low-cristobalite SiO2(101) with 4.9 single silanol groups per square nanometre, reaction O-Mg(C5H5)* + H2O → O-Mg(OH)* + CpH (co-reactant's ligand exchange; following O-H* + MgCp2 → O-Mg(C5H5)* + CpH; the grafted Mg is bonded to one O and one OH of the surface), 1.63 nm² surface cell by transition-state theory on ωB97M-V//r²SCAN+rVV10 with a CCSD(T) cluster correction (remark: r2SCAN+rVV10 missed its lab check on barriers; the products lie above the transition state) → log10 of the reaction rate per free site in s⁻¹ from the gas at 1 Torr and 200 °C 3.6, log10 of the reaction rate per free site in s⁻¹ from the gas at 1 Torr and 300 °C 3.3, log10 of the reaction rate per free site in s⁻¹ from the gas at 1 Torr and 400 °C 3.1, base-10 logarithm of the rate constant (s⁻¹) at 100 °C, with the adsorbed state as the initial state 2.9, base-10 logarithm of the rate constant (s⁻¹) at 200 °C, with the adsorbed state as the initial state 5.0, base-10 logarithm of the rate constant (s⁻¹) at 300 °C, with the adsorbed state as the initial state 6.4